Calculated properties

Np2Se5 [P42/nmc], (001) surface, 5.2 Å film by r2SCAN (remark: doubtful: the k-mesh, or the interpolation on it, may be too coarse) -> largest spin moment on one atom 3.719 μB
TiSn3S2Se6 [Cm], sheet, 1 layer by MS-B86bl (remark: doubtful: it includes the strain energy of another functional's geometry) -> formation energy -0.51 eV/atom
Ti3Pt2Zn [Pmma], Hf substitutional on Ti (HfTi) (next to 4 Pt, 4 Ti and 4 Zn), 1 in 12 by optB86b-vdW -> density of states within about 0.4 eV of the Fermi level 0.963 states/eV per atom
CsK2Cu3Sb2 [R-3m], neutral antisite K on the Cs sublattice (KCs), 32-atom cell, from the pure elements by r2SCAN -> formation energy 0.15 eV
SnS2 (tin disulfide) [R-3m], Mg substitutional on Sn (MgSn) (site 1 of 2), 1 in 12 by HSE06 (remark: doubtful: the run may have ended in a false, metastable or unconverged electronic or spin state) -> calculated widest gap near the Fermi level 1.969 eV, calculated gap between filled and empty levels 0.000 eV; vs lab value: undoped SnS2 (berndtite, P-3m1): band gap = 2.1 eV
TlO3Cl(11-20) surface [R3m], 8.9 Å film by LDA -> ionization energy 6.88 eV
Zr2Co2Sn(100) surface [P4/mbm], 3.5 Å film by PET-OMat-S (machine-learned potential) -> surface energy 1.54 J/m2
Mg3IrCu [Cmcm], (001) surface, 8.9 Å film by HSE06 -> density of states within about 0.2 eV of the Fermi level 0.341 states/eV per atom
Mg2Sc2Co [I4/mmm] by r2SCAN -> net magnetic moment 0.22 μB/atom
Ba5Zn4Ga [P4/mmm], (110) surface, 8.5 Å film by HSE12s -> work function 2.53 eV
Fe5Co3 [I4/mmm] by HSE06 -> calculated band gap 0.00 eV
TiRuRhIn [F-43m] by r2SCAN+SOC -> density of states within about 0.2 eV of the Fermi level 0.137 states/eV per atom